Crystal & Case & Method & Remark & Result \\
\hline
H-terminated Ge(111) surface, one H atop each top Ge atom, after Br substitution of 2.4 H nm⁻² & reaction H(surface) + 1/2 Br2(g) → Br(surface) + 1/2 H2(g), surface area of 1.25 nm² per cell & rev-vdW-DF2//r2SCAN+rVV10 & r2SCAN+rVV10 missed its lab check on metals & coverage-averaged reaction energy, 0 → this coverage -1.39 eV \\
initially clean Si(111)-(2×2) adatom–rest-atom surface after adsorption of 11.7 F atoms per nm² & reaction 1/2 F2(g) → F(surface), surface area of 1.53 nm² per cell & rev-vdW-DF2//r2SCAN+rVV10 & r2SCAN+rVV10 missed its lab check on metals; a rebuilt layer, which a real surface needn't reach & coverage-averaged reaction energy, 0 → this coverage -4.43 eV; avg. reaction energy, initial coverage 10.4 nm⁻², final coverage as stated -4.32 eV \\